Si(100)-(2×1):H with H–Si–Si–H dimers, C atom (in C4H9O; bonded to 2 H and 2 C; one of 2 alike) of reacted butanal (turned into C4H9O (with H from the slab, on Si)), 0.85 nm⁻² coverage by r²SCAN+rVV10 (remark: other products may be lower) -> length of the shortest carbon–hydrogen bond 1.09 Å, largest bonded C–H distance 1.10 Å, C–C bond length 1.52 Å, vertical distance above the highest heavy atom of the adsorbate-free surface 2.7 Å